Calculated properties

Within r²SCAN on HSE06 geometries, the nitrogen-calcium pair (N(O)–Ca(Y)) in cubic Y₂O₃ (charge -1, spin 1/2, on the Y site with 6 O at a mean 2.28 Å, about C1 symmetry, nucleus: Y with 5 O at 2.25 to 2.37 Å and 1 N at 2.30 Å, 2.3 Å from the atom with the most spin) is found to have a local spin population from Voronoi analysis of -0.004 electrons. Mn on Ga's site in zinc-blende GaP (F-43m) (charge 0, spin 2, about C3v symmetry, nucleus: Mn with 4 P at 2.40 to 2.42 Å, part of the defect and with the most spin) was studied in hybrid DFT (HSE06), where its local spin population from Voronoi analysis equals 4.439 electrons, its net s-electron spin within the atom's projector augmented-wave sphere equals 0.038 electrons, its atomic p spin population ρp (PAW sphere) equals 0.053 electrons and its d-orbital spin population in the atom's PAW sphere equals 4.089 electrons. Within PBEsol on HSE06 geometries, the silicon-oxygen pair (Si(C)–O(C)) in 4H-SiC (P6₃mc, no. 186) (4H polytype, charge +1, spin 1/2, on the hexagonal site of C and the quasi-cubic site of C, about Cs symmetry, nucleus: Si with 3 C at 1.87 Å, with the most spin) (remark: this charge is never the stable one) is found to have a local spin population from Voronoi analysis of 0.400 electrons. Within DD-PBE0 on HSE06 geometries, the lithium-magnesium pair (Liᵢ–Mg(Hf)) in monoclinic HfO₂ (P2₁/c, no. 14) (charge 0, spin 1/2, about C1 symmetry, nucleus: Hf with 7 O at 2.08 to 2.25 Å, 2.25 Å from the atom with the most spin) (remark: this charge is never the stable one) is found to have a local spin population from Voronoi analysis of -0.011 electrons. The vacancy-silicon pair (V(O)–Si(La)) in A-La₂O₃ (charge +2, spin 1/2, on the O site with 6 La at a mean 2.73 Å, about Cs symmetry, nucleus: La with 7 O at 2.38 to 2.75 Å, 6.13 Å from the atom with the most spin) was studied in hybrid DFT (HSE06), where its local spin population from Voronoi analysis equals 0.001 electrons. The vacancy-lanthanum pair (V(O)–La(Al)) in α-Al₂O₃ (charge -1, spin 1/2, about C1 symmetry, nucleus: La with 9 O at 2.21 to 3.03 Å, part of the defect and with the most spin) was studied in hybrid DFT (HSE06), where its local spin population from Voronoi analysis equals 0.337 electrons, its net s-electron spin within the atom's projector augmented-wave sphere equals 0.003 electrons, its atomic p spin population ρp (PAW sphere) equals 0.017 electrons, its d-orbital spin population in the atom's PAW sphere equals 0.199 electrons and its f component of the site's PAW-sphere spin magnetisation equals 0.064 electrons. The selenium-gold pair (Se(Si)–Au(Si)) in Si (charge +2, spin 1/2, about Cs symmetry, nucleus: Se with 3 Si at 2.43 Å and 1 Au at 2.71 Å, part of the defect, 4.18 Å from the atom with the most spin) was studied in hybrid DFT (HSE06), where its local spin population from Voronoi analysis equals 0.008 electrons, its net s-electron spin within the atom's projector augmented-wave sphere equals -0.001 electrons, its atomic p spin population ρp (PAW sphere) equals -0.001 electrons and its d-orbital spin population in the atom's PAW sphere equals 0.002 electrons. The indium-indium pair (In(Sn)–In(Sn)) in rutile SnO₂ (P4₂/mnm, no. 136) (charge -1, spin 1/2, about Cs symmetry, nucleus: Sn with 6 O at 2.01 to 2.12 Å, 2.12 Å from the atom with the most spin) was studied in PBEsol on HSE06 geometries, where its local spin population from Voronoi analysis equals -0.005 electrons. Re on C's site in C (Fd-3m) (charge +1, spin 1, about Td symmetry, nucleus: C with 4 C at 1.54 to 1.56 Å, 2.97 Å from the atom with the most spin, mean of 12 alike) was studied in r²SCAN on HSE06 geometries, where its local spin population from Voronoi analysis equals 0.000 electrons. A tantalum-on-hafnium substitution (Ta(Hf)) in ordered Hf₀.₅Zr₀.₅O₂ (Pc, no. 7) (polar orthorhombic phase, Hf and Zr in alternate (001) planes, charge 0, spin 1/2, about C1 symmetry, nucleus: Hf with 7 O at 2.03 to 2.27 Å, 3.77 Å from the atom with the most spin) was studied in PBEsol on HSE06 geometries, where its local spin population from Voronoi analysis equals 0.008 electrons. Within PBEsol on HSE06 geometries, Zn on Al's site next to a vacancy of N in wurtzite AlN (P63mc) (charge -1, spin 1/2, about Cs symmetry, nucleus: Al with 3 N at 1.88 to 1.91 Å, with the most spin) is found to have a local spin population from Voronoi analysis of 0.173 electrons. A vacancy of In next to interstitial H in zinc-blende InP (F-43m) (charge -1, spin 1/2, about Cs symmetry, nucleus: In with 4 P at 2.53 to 2.59 Å, 6.41 Å from the atom with the most spin, mean of 2 alike) was studied in r²SCAN on HSE06 geometries, where its local spin population from Voronoi analysis equals 0.007 electrons. The magnesium-copper pair (Mg(Zn)–Cu(Zn)) in ZnO (charge +1, spin 1, about C1 symmetry, nucleus: Cu with 4 O at 1.89 to 1.90 Å, part of the defect and with the most spin) was studied in PBEsol on HSE06 geometries, where its local spin population from Voronoi analysis equals 0.793 electrons. Within DD-PBE0 on HSE06 geometries, the titanium-lanthanum pair (Ti(Zr)–La(Zr)) in monoclinic ZrO₂ (P2₁/c, no. 14) (charge -2, spin 1/2, about C1 symmetry, nucleus: Zr with 7 O at 2.06 to 2.23 Å, 3.27 Å from the atom with the most spin) is found to have a local spin population from Voronoi analysis of 0.000 electrons. Within hybrid DFT (HSE06), a manganese interstitial defect (Mnᵢ) in zinc-blende Si₀.₅Ge₀.₅ (an ordered alloy, charge +1, spin 2, about C3v symmetry, nucleus: Mn with 4 Si at 2.40 to 2.52 Å and 6 Ge at 2.81 to 2.83 Å, part of the defect and with the most spin) is found to have a local spin population from Voronoi analysis of 3.808 electrons, a net s-electron spin within the atom's projector augmented-wave sphere of 0.025 electrons, an atomic p spin population ρp (PAW sphere) of 0.024 electrons and a d-orbital spin population in the atom's PAW sphere of 3.644 electrons. Within PBEsol on HSE06 geometries, the tin-sulfur pair (Sn(Si)–S(O)) in low quartz (SiO₂) (charge +1, spin 1/2, about C1 symmetry, nucleus: Si with 3 O at 1.58 to 1.59 Å and 1 S at 2.17 Å, 2.17 Å from the atom with the most spin) is found to have a local spin population from Voronoi analysis of 0.000 electrons. The fluorine-fluorine pair (F(O)–F(O)) in rutile (TiO₂) (charge 0, spin 1, about C2 symmetry, nucleus: F with 3 Ti at 2.12 to 2.14 Å, part of the defect, 4.06 Å from the atom with the most spin, mean of 2 alike) was studied in r²SCAN on HSE06 geometries, where its local spin population from Voronoi analysis equals 0.000 electrons. Within r²SCAN on HSE06 geometries, the gallium-arsenic pair (Ga(As)–As(Ga)) in GaAs (charge -1, spin 1/2, about C3v symmetry, nucleus: Ga with 4 As at 2.44 to 2.46 Å, 2.46 Å from the atom with the most spin, mean of 6 alike) (remark: this charge is never the stable one) is found to have a local spin population from Voronoi analysis of 0.015 electrons. Within hybrid DFT (HSE06), the scandium-manganese pair (Sc(Ga)–Mn(Ga)) in GaN (charge +1, spin 3/2, about Cs symmetry, nucleus: Sc with 4 N at 2.04 to 2.12 Å, part of the defect, 3.16 Å from the atom with the most spin) is found to have a local spin population from Voronoi analysis of 0.005 electrons, a net s-electron spin within the atom's projector augmented-wave sphere of 0.001 electrons and a d-orbital spin population in the atom's PAW sphere of 0.007 electrons.